* Al₅As₃P₂ (space group Imm2, No. 44), (100) surface plane, slab thickness = 7.9 Å: PBEsol CBM depth below vacuum 4.36 eV
* As₂GaIn (space group P3m1, No. 156): SCAN cell volume per atom 25.5 Å3/atom
* Ge₂MoSi₂W (space group Cmmm, No. 65), (010) surface plane, slab thickness = 8.1 Å: PBE density of states N(E) averaged over approximately EF ± 0.2 eV 0.454 states/eV per atom
* Ge3SnSi2N8 (space group R-3m): PBE cell volume per atom 10.2 Å3/atom
* Al₂In₄S₃Se₃ (space group Cm, No. 8): PBE+D3(BJ) crystal density 4.980 g/cc, mean NN distance 2.549 angstrom, lattice constant a 11.27 angstrom, b lattice parameter 3.894 angstrom, lattice constant c 13.75 angstrom, β angle of the conventional unit cell 110.8 degrees
* C₂NbTa (space group Pmma, No. 51), Nb_Ta (q = 0) center, periodic cell with 32 atoms: r2SCAN density of states N(E) averaged over approximately EF ± 0.4 eV 0.370 states/eV per atom
* Bi₂GeSb₂Te₇ (space group P3m1, No. 156), Bi_Sb (q = 0) center (site 1 of 2), 36-atom supercell, referenced to the pure elements: PET-MAD-S 1.6 (machine-learned potential) (remark: doubtful: it includes the strain energy of another functional's geometry) formation enthalpy -0.33 eV
* Ge₄S₂SeTe (space group Pm, No. 6): LDA modulus of rigidity (Hill average) 24.67 GPa, Hill Young's modulus EH 61.49 GPa, ν (Hill average) 0.246
* Al₃In₃PSb₅ (space group Cm, No. 8): PBEsol+D3(BJ) (remark: doubtful: it includes the strain energy of another functional's geometry) mixing energy relative to InAlSb₂ and InAlP₂ in the R3m structure 9.345 meV/atom
* Hf₂S₄Se₂Zr (space group C2/m, No. 12): PET-OMAD-S+D3(BJ) (machine-learned potential) ΔHf -1.58 eV/atom
* Cu₅Ni (space group P4/mmm, No. 123), (110) surface plane, slab thickness = 5.3 Å: rSCAN (remark: doubtful: it includes the strain energy of another functional's geometry) surface energy per unit area 1.86 J/m^2
* Al₄Bi₂LaO₁₂Sc (space group P-42m, No. 111): PBEsol (remark: doubtful: the cell and its end members may not have kept one structure) mixing energy relative to LaBiAl₂O₆ and ScBiAl₂O₆ in the P42/mcm structure -2.207 meV/atom
* S₇SeSn₂Zr₂ (space group Cm, No. 8), Sn_S (q = 0) center (site 2 of 5), 24-atom supercell, referenced to the pure elements: r2SCAN formation enthalpy 1.30 eV
* In2AlPAs2 (space group Cm), (010) surface, 4.1 Å film: LDA mean NN distance 2.398 angstrom, distance between the top and bottom atomic planes of the slab 2.756 angstrom, minimum interatomic distance 2.314 angstrom
* O₃Sn₂Zn (space group P2₁/m, No. 11), 2D form, 2 layers thick: PBE+D3 CBM depth below vacuum 3.01 eV
* LaO₆ScY₂ (space group R3, No. 146), Sc_Y (q = 0) center (site 2 of 2), periodic cell with 40 atoms: PBE mean outward relaxation of the nearest neighbours around the defect -0.094 angstrom, displacement d_max of the most displaced host atom 0.131 angstrom